crystal  system  functional  remark  thermochemical threshold energy at 0 K [eV]
gas-phase dissociative electron attachment e⁻ + CF3COMe → CF3CO⁻ + CH3  parent molecule: 1,1,1-trifluoroacetone  r2SCAN-D4//ωB97X-D3(BJ)  not checked against measurements  2.19